Computed values

4H-silicon carbide, V$_{\mathrm{C}}$–V$_{\mathrm{Si}}$ center, on the quasi-cubic site of C and the quasi-cubic site of Si, net spin 1 μB at charge -1 and 0 μB at charge -2, in a metastable form at charge -2 by r2SCAN meta-GGA (remark: such energies were too low in their lab check) => vertical optical emission energy, conduction band to defect, charge -1 before capture 0.32 eV, vertical defect-to-conduction-band transition energy, initial charge -2 0.87 eV, classical (Franck-Condon) emission energy for radiative hole capture at charge -2 1.74 eV, vertical excitation energy from the VBM to the defect level, initial charge state -1 2.29 eV
hydroxyl-covered monoclinic HfO$_2$($\bar{1}$11) with OH densities of 2.3 nm⁻² (terminal) and 2.3 nm⁻² (bridging), Hf atom (in H2HfO2; bonded to 2 O, and to 2 O of the surface) of the adsorbed product of the step O-H* + O-Hf(OH)3* → (O)2Hf(OH)2* + H2O (earlier: HfCl4 binds at O-H and loses Cl as HCl, then H2O replaces the grafted group's Cl with OH, releasing HCl (three times)), coverage 0.76 per nm² by r2SCAN ΔSCF on r2SCAN+rVV10 geometries (remark: its lab check passed, but had no case like this; the product may have lower forms; less sure for a transition metal in a compound) => Hf 4f7/2 core-level shift with respect to the substrate line 0.29 eV, Hf 4f7/2 initial-state shift vs. the substrate line -0.25 eV, ΔBE_final(Hf 4f7/2) vs. substrate peak 0.54 eV
process GaI(g) + e⁻ → Ga(g) + I⁺(g) + 2e⁻ by CCSD(T)//ωB97X-D3(BJ) (remark: not checked against measurements) => thermochemical threshold E$_{th}$(0 K) 13.63 eV
monoclinic (P21/c) Hf0.5Zr0.5O2 with Ge on 9.38% of the cation sites, stress-free, one quasi-random Zr15Hf14Ge3O64 cell by r2SCAN+rVV10 (remark: not checked against measurements) => shortest axis of the pseudocubic unit cell 5.093 Å, pseudocubic lattice parameter b$_{pc}$, with a$_{pc}$ ≤ b$_{pc}$ ≤ c$_{pc}$ 5.108 Å, long-axis lattice parameter of the pseudocubic cell 5.349 Å
one Cu atom on free-standing monolayer 1H-WSe2 with a vacancy of one W and three of its Se neighbours (cut from the upper face), at the transition state for passing through by r2SCAN+rVV10 => height relative to the layer mid-plane (negative below) -0.16 Å, atoms-in-molecules (AIM) charge on Cu 0.26 e, Hirshfeld atomic spin moment, Cu 0.04 μ_B, total spin moment of the cell 1 μ_B, shortest Cu-Se distance 2.30 Å, shortest Cu-W distance 2.73 Å
SrAg$_2$Si$_2$ [I4/mmm], (110) top surface, current along [1-11], single crystal with fully diffuse surfaces by r2SCAN + a Boltzmann size-effect model (remark: not checked against measurements; its bulk resistivity comes from a calculation that missed its lab check) => thin-film resistivity at 295 K and 5 nm thickness 20.9 μΩ·cm, thin-film resistivity at 295 K and 10 nm thickness 15.0 μΩ·cm, thin-film resistivity at 295 K and 20 nm thickness 11.8 μΩ·cm
amorphous In-Ga-Zn oxide (In:Ga:Zn = 4:2:3), O atom (bonded to 3 In; 3.99 Å from the defect) at interstitial H (charge +1; as a hydroxyl; nearest metals Zn at 2.4 Å, In at 2.5 Å, Zn at 2.6 Å, In at 2.7 Å and Ga at 3.0 Å) by LAK on r2SCAN geometries (remark: such values missed their lab check; a learned potential made the glass) => ¹⁷O QCC (C_Q) 4.29 MHz
antipolar Pbca phase of Hf$_{0.5}$Zr$_{0.5}$O$_2$ with Al substituted on 6.25% of the cation sites and 1.56% of the O sites vacant for charge compensation, clamped to the polar phase's (001) plane at 0% biaxial strain, in its own lowest orientation, one quasi-random Hf15Zr15Al2O63 cell by HSE06 on r2SCAN+rVV10 geometries (remark: not checked against measurements) => relative energy (polar Pca2_1 film = 0) 10.4 meV per formula unit
the gas-phase reaction WBr2 → WBr + Br by CCSD(T)//PBE0-D3(BJ) (remark: a ground state's spin is unsure) => ΔH$_{diss}$(298 K) of the bond 376.0 kJ/mol
O-vacancy defect in a-In-Ga-Zn-O of metal composition In:Ga:Zn = 2:1:3 (atomic), mean over samples by HSE06 hybrid DFT (remark: a learned potential made the glass; not checked against measurements; the RPA puts such levels lower in energy; some of its traps are shallow in r2SCAN, and may ionise in a larger cell) => E$_c$ − E(+2/0), lowest-energy site for each charge state -0.46 eV
zinc oxide, Mg$_{\mathrm{Zn}}$, neutral, 1e20 defects/cm³, averaged over directions by HSE06 (partly with r2SCAN force constants) + T-matrix and Boltzmann transport (remark: the same calculation in r2SCAN missed its lab check) => κ$_{lat}$ at 300 K with boundary scattering (L = 20 nm) 10.2 W/(m K), κ$_{lat}$ at 300 K with boundary scattering (L = 100 nm) 20.3 W/(m K), κ$_{lat}$ at 300 K with boundary scattering (L = 1000 nm) 35.3 W/(m K)
a free-standing (10-10) film of 12 cation layers cut from α (corundum, R-3c) Al2O3, indexed on a 4.8 × 4.8 × 13.0 Å cell, with 3 H2O taken up on each face per 62 Å² cell by r2SCAN+rVV10 (remark: not checked against measurements) => average bond length d$_{avg}$ in cation layer 1 from the surface (mean of both sides of the slab) 1.858 Å, average bond length d$_{avg}$ in cation layer 2 from the surface (mean of both sides of the slab) 1.887 Å, average bond length d$_{avg}$ in cation layer 3 from the surface (mean of both sides of the slab) 1.893 Å, average bond length d$_{avg}$ in cation layer 4 from the surface (mean of both sides of the slab) 1.901 Å, average bond length d$_{avg}$ in cation layer 5 from the surface (mean of both sides of the slab) 1.899 Å, average bond length d$_{avg}$ in cation layer 6 from the surface (mean of both sides of the slab) 1.898 Å
hole-induced peroxide defect (self-trapped holes, net charge +2) in amorphous In-Ga-Zn oxide of atomic ratio In:Ga:Zn = 3:1:1, on atoms within a few Å of an O site at the top of the valence band, originally bonded to Zn at 1.88 Å, Zn at 1.97 Å, In at 2.09 Å by HSE06 hybrid DFT (remark: a learned potential made the glass; not checked against measurements, and a related check on crystals missed; one site in one model) => trap depth E$_c$ − E$_t$ (+2/0) 1.59 eV, trap level E$_t$ − E$_v$ (+2/0) 0.70 eV
CH$_3$CHC(O)CHC(ads) → CH$_3$CC(O)CHC(ads) + H(ads) on the Ru(0001) surface by rev-vdW-DF2 (remark: this method missed its lab check) => activation energy from the adsorbed reactant 0.75 eV
gaseous InMe(NH2)2⁻, doublet, anion of: diamido(methyl)indium by ωB97X-D3(BJ) => In–C distance 2.215 Å, distance between the central In atom and a coordinating N atom 2.143 Å, smallest ∠(C–In–N) 107 degrees, largest angle subtended at In by C and N 111 degrees, N-In-N bond angle 103 degrees
alpha-ThSi2-type calcium disilicide, r2SCAN structure by r2SCAN meta-GGA => resistivity–mean free path product for transport along a, constant-λ approximation 18.5 ×10⁻¹⁶ Ω m², c-axis ρ₀λ figure of merit in the constant-mean-free-path approximation 32.0 ×10⁻¹⁶ Ω m², resistivity times electron mean free path (same λ for all states, from the directional mean of the conductivity) 21.5 ×10⁻¹⁶ Ω m²
gaseous BaH2, name: barium dihydride by CCSD(T)//ωB97X-D3(BJ) (remark: not checked against measurements) => vertical ionization potential 7.41 eV, AIE (cation rearranges) 5.11 eV, EA_v 0.55 eV, EA_adiab 0.63 eV, vertical detachment energy (VDE) of the anion 0.65 eV
a-InGaZnO$_4$, H atom (neighbours Zn at 1.62 Å (which has 3 O), Ga at 1.68 Å (4 O); nearest O at 2.46 and 2.48 Å) at interstitial H (charge -1; as H on metal; nearest metals Zn at 1.6 Å, Ga at 1.7 Å, Zn at 3.0 Å, Zn at 3.2 Å and Ga at 3.3 Å) by r2SCAN meta-GGA (remark: such values missed their lab check, which had only other elements; a learned potential made the glass; usually not the lowest form at this charge) => C_Q(²H) 0.079 MHz, electric field gradient asymmetry parameter 0.38
β-silicon nitride [P6$_3$/m], Ge$_{\mathrm{Si}}$–O$_{\mathrm{N}}$ center, charge 0, spin 1/2, on the N site with 3 Si at a mean 1.73 Å, about Cs symmetry, nucleus: N with 2 Si at 1.72 Å and 1 Ge at 1.86 Å, 1.86 Å from the atom with the most spin, mean of 2 alike by HSE06 hybrid DFT (remark: this charge is never the stable one) => ¹⁴N Fermi contact hyperfine constant 13.7 MHz, nitrogen-14 anisotropic hyperfine parameter (A∥ − a)/2 4.35 MHz, ¹⁴N NQCC -2.46 MHz, asymmetry parameter η 0.58, net spin within the atom's Voronoi cell 0.080 electrons, s contribution to the site's PAW-sphere spin magnetisation 0.005 electrons
amorphous In-Zn oxide (In:Zn = 1:1), interstitial H (charge 0; as H on metal; nearest metals Zn at 1.8 Å, Zn at 1.8 Å, In at 3.6 Å, In at 3.6 Å and Zn at 3.6 Å) by LAK on r2SCAN geometries (remark: not checked against measurements; a learned potential made the glass; this form is never the stable one in HSE06) => standard deviation σ of the entire In, Ga and H hyperfine pattern in ESR 14.8 mT, second-moment width √M$_2$ of the full In, Ga and H ESR hyperfine envelope omitting the nucleus with the largest share of M$_2$ 4.0 mT, spin participation number divided by the number of atoms in the cell (N ≈ 160) 0.044
elementary step *Al(CH$_3$)$_3$Cl + *WCl$_4$ → *Al(CH$_3$)$_2$Cl + *W(CH$_3$)Cl$_4$ on the W(110) surface by rev-vdW-DF2 (remark: this method missed its lab check; a bond is so stretched that an adsorbate may be little more than its pieces; the barrier may be far too high, as the path may not begin at the reactant's lowest pose; the path may not begin at the reactant's pose; only an estimate, as no saddle converged) => activation energy E$_a$ (reference: reactants adsorbed separately) 1.77 eV
isolated neutral O–Ar atom pair, lowest electronic state found, relative to the separate atoms by scalar-relativistic Hartree-Fock (remark: not checked against measurements) => interaction energy at a separation of 0.35 Å 961.8 eV, interaction energy at a separation of 0.4 Å 697.8 eV, interaction energy at a separation of 0.45 Å 525.1 eV, interaction energy at a separation of 0.5 Å 404.6 eV, interaction energy at a separation of 0.6 Å 237.8 eV, interaction energy at a separation of 0.7 Å 134.4 eV
rutile TiO2 with 1 Hf for Ti in 8 formula units, (101) film clamped to the lattice of MoO2, space group P1, the ideal rutile cell's axes, single domain at 0 K and fixed strain by DFT (PBEsol) (remark: the same calculation in r2SCAN+rVV10 missed its lab check; for one orientation of the dopants; the cell is polar, so this may be a frozen ferroelectric's response; r2SCAN+rVV10 missed a lab check of how strain shifts anatase's soft mode; undoped rutile TiO2 comes out much too soft) => induced polarization along the film normal at E = 1 MV/cm (softer bias polarity) 15.57 μC cm⁻², capacitive energy density at 1 MV/cm (E ⊥ film plane, softer bias direction) 6.69 J/cm³
cyclo[C(CH$_2$CH$_3$)(SiH)CHCHCHCH]* → EtCp* + SiH* on Si-terminated CoSi$_2$(111) by rev-vdW-DF2 (remark: not checked against measurements) => energy of reaction with all species adsorbed separately -0.24 eV